Computed values

With PBEsol on HSE06 geometries, we obtain for a vacancy of Si in HfSiO4 (I41/amd) (charge -1, spin 1/2, about C1 symmetry, nucleus: Hf with 8 O at 1.97 to 2.40 Å, 3.2 Å from the atom with the most spin) (remark: the isotropic part lacks core polarization) a ¹⁷⁷Hf Fermi contact hyperfine interaction of -5.51 MHz and an axial part (A∥ − A$_{iso}$)/2 of the ¹⁷⁷Hf hyperfine tensor of -0.21 MHz.